First-principles data

PET-OMat-S (machine-learned potential) gives BCo2Ga2La (space group P4/mmm) ([100], [001] shear strain component = +2.25%) a lowest ω_opt(Γ) (< 0 if imaginary) of 105.3 cm⁻¹.
SevenNet-0 (machine-learned potential) predicts that Sr4ZnIn (space group P4/mmm) (+2.4% uniaxial strain along [001]) has a ΔE vs. the undeformed cell of 1.372 meV per atom and a uniaxial stress σ (positive in tension) of 0.474 GPa.
SOGGA11 gives Ra2S3Sr (space group Immm) a volume of 34.4 Å³ per atom.
PET-OMat-S (machine-learned potential) gives Mg2Au4SeS7 (space group P1) a transverse wave speed c_T in a polycrystalline solid of 1.952 km s⁻¹ and a θ_D^el of 238.6 K.